Calculated properties

Task: estimate the DFT-r2SCAN result for ordered PdAl₀.₅Ga₀.₅ in #123 (m/n superlattice, m = 2, n = 2).
Answer: density 8.943 g cm⁻³, average distance from each atom to its closest neighbor 2.643 Å, lattice parameter a 3.060 Å, c 12.28 Å, mean bond length at the Al site for 8-fold coordination 2.637 Å and mean bond length at the Ga site for 8-fold coordination 2.669 Å